First-principles data

| Compound | System | Theory | Remark | Br 3d5/2 XPS BE shift (ref. Br bonded to Br in Br2 gas, adsorbate-free surface WF added) [eV] |
|---|---|---|---|---|
| TiN(100) (clean surface) | Br atom (bonded to Ti of the surface; one of 2 alike) of reacted Br2 (split into 2 × Br (on Ti)), coverage 0.86 per nm² | RPBE ΔSCF on r2SCAN+rVV10 geometries | not checked against measurements; other products may be lower | -6.36 |